Simulation summary

| Formula | Space group | observed | Method | Result |
|---|---|---|---|---|
| PbS | P4/m | PbS (Fm-3m): cohesive energy 574.2 kJ/mol (298.15 K, atomisation enthalpy at 298 K); PbS (galena, Fm-3m): density 7.58 g/cm³ | r2SCAN | density 6.79 g/cm³; atomization energy per atom 3.48 eV/atom |
| BaPbS2 | P4/mmm | - | r2SCAN+rVV10 | density 5.76 g/cm³; atomization energy per atom 4.41 eV/atom |
| CsHS2O7 | P-1 | - | r2SCAN | density 2.91 g/cm³; decomposition energy (negative if stable) -13 meV/atom; atomization energy per atom 4.14 eV/atom |
| cubic AgBr6Cs2P | Fm-3m, #225 | - | r2SCAN+rVV10 | density 4.75 g/cm³; decomposition energy (negative if stable) 10 meV/atom; atomization energy per atom 2.80 eV/atom |